CdZnAl$_2$Ga$_2$O$_8$ [C2/m, No. 12] | r2SCAN (remark: doubtful: it includes the strain energy of another functional's geometry) | ΔH$_{mix}$ relative to CdZnGa$_4$O$_8$ (C2/m) and CdZnAl$_4$O$_8$ (C2/m): 1.868 meV/atom